| compound | space group | case | method | remark | result | experiment |
|---|---|---|---|---|---|---|
| hexagonal Zn$_{3}$O | #187 | - | r2SCAN meta-GGA | - | formation energy -0.5 eV atom⁻¹ | - |
| monoclinic Lu$_{2}$MoO$_{6}$ | #15 | - | r2SCAN meta-GGA | - | magnetization M 0.0 μB per atom | - |
| triclinic NiMoO$_{3}$ | #2 | - | r2SCAN+U | - | G 75 GPa; Young modulus 198 GPa | - |
| triclinic NiW$_{2}$O$_{7}$ | #2 | - | r2SCAN+U+rVV10 | - | calculated direct band gap 2.88 eV | - |
| monoclinic Mg$_{2}$VSe$_{4}$F | #6 | - | r2SCAN+rVV10 | - | volumetric mass density 4.61 g/cm^3; ΔE vs. competing phases 118 meV per atom; atomisation energy per atom 4.02 eV atom⁻¹; density of states at the Fermi energy 0.18 per eV per atom | - |
| tetragonal Cs$_{2}$O | #136 | - | r2SCAN meta-GGA | - | formation energy -1.0 eV atom⁻¹ | Cs2O (R-3m): formation enthalpy -82.1 kcal/mol (298 K) |
| orthorhombic Fe$_{3}$CoB$_{2}$ | #65 | - | revTPSS | - | formation energy -0.3 eV atom⁻¹ | - |
| Ba3Mn2As2Te2 | R-3m | - | HSE06 hybrid DFT | - | calculated direct band gap 1.92 eV; calculated electronic band gap E$_{g}$ with SOC included 1.20 eV | - |
| orthorhombic NiGeO$_{3}$ | #33 | - | r2SCAN+U | - | largest site-resolved magnetic moment 1.69 Bohr magnetons; net magnetization 0.00 T; energy gain of the FM state over the most stable alternative spin configuration -3.1 meV per magnetic atom | - |
| Li2Ti2VN5 | Cmc21 | - | r2SCAN meta-GGA | - | formation energy -1.3 eV atom⁻¹ | - |
| tetragonal La$_{4}$CoFeTi$_{2}$Ge$_{2}$N$_{6}$ | #115 | - | r2SCAN meta-GGA | - | volumetric mass density 6.49 g/cm^3; ΔE vs. competing phases -59 meV per atom; atomisation energy per atom 5.79 eV atom⁻¹; density of states at the Fermi energy 0.19 per eV per atom | - |
| triclinic K$_{7}$Ti$_{7}$SbTe$_{13}$ | #1 | - | r2SCAN meta-GGA | - | bulk modulus 33 GPa | - |
| Ti3BiN | Pm-3m | - | r2SCAN meta-GGA | - | bulk modulus 139 GPa | - |
| monoclinic Pt$_{2}$ScInTe$_{5}$ | #12 | no spin | r2SCAN+rVV10 | - | V/N 26 Å^3/atom | - |
| ZrY₂GeSe₆ | No. 58 | - | r2SCAN+rVV10 | - | V/N 24 Å^3/atom | - |
| tetragonal W$_{2}$MoSi$_{3}$ | #129 | - | r2SCAN meta-GGA | - | formation energy -0.3 eV atom⁻¹ | - |
| CoAgSnGe2 | P21 | - | the learned potential PET-OMATPES, at its own relaxed structure and not DFT's | - | volume V after geometry optimisation with a machine-learned force field 20.15 Å^3/atom; formation energy from a machine learning potential at its own optimized geometries 0.042 eV atom⁻¹; MLIP energy above competing phases (MLIP-relaxed structures) 84 meV per atom | - |
| cubic K$_{2}$LiIrH$_{6}$ | #225 | - | r2SCAN meta-GGA | - | magnetization M 0.0 μB per atom | - |
| needle-like SrHfSe$_{3}$ | #62 | - | r2SCANh | - | calculated direct band gap 1.09 eV; calculated electronic band gap E$_{g}$ with SOC included 1.03 eV; volumetric mass density 6.45 g/cm^3; ΔE vs. competing phases 16 meV per atom | - |
| NiGaTe2 | P-6m2 | - | r2SCAN+rVV10 | the magnetic order is undecided | magnetization M 0.1 μB per atom | - |
| monoclinic Ca$_{3}$DyAlTi$_{3}$O$_{12}$ | #7 | - | B3LYP | - | V/N 11 Å^3/atom | - |
| cubic Li$_{2}$ScGa | #216 | - | r2SCAN meta-GGA | - | V/N 17 Å^3/atom | - |
| tetragonal Mn$_{2}$IrPd$_{2}$Be | #123 | - | r2SCAN meta-GGA | - | bulk modulus 171 GPa | - |
| Fe2F5 | P-1 | - | r2SCAN+U | - | G 23 GPa; Young modulus 60 GPa | - |
| orthorhombic TmCuO$_{3}$ | #62 | - | r2SCAN+U | 4f moments left out | magnetization M 0.0 μB per atom | - |
| orthorhombic RuP | #62 | - | r2SCAN+rVV10 | - | magnetization M 0.0 μB per atom | - |
| monoclinic Y$_{4}$ZrSi | #12 | - | r2SCAN meta-GGA | - | magnetization M 0.0 μB per atom | - |
| rhombohedral InSn$_{3}$Sb | #166 | - | r2SCAN+rVV10 | - | magnetization M 0.0 μB per atom | - |
| monoclinic Ag$_{3}$In(PO$_{4}$)$_{2}$ | #12 | - | HSE06 hybrid DFT | - | calculated E$_{gap}$ 3.0 eV | - |
| triclinic HoCoFeCl$_{7}$ | #2 | - | r2SCAN+U+rVV10 | - | volumetric mass density 3.38 g/cm^3; ΔE vs. competing phases 20 meV per atom | - |
| monoclinic PdGeAs$_{2}$ | #14 | - | r2SCAN+rVV10 | - | formation energy -0.2 eV atom⁻¹ | - |
| Be2GeON2 | C2 | - | r2SCAN meta-GGA | - | calculated E$_{gap}$ 4.4 eV | - |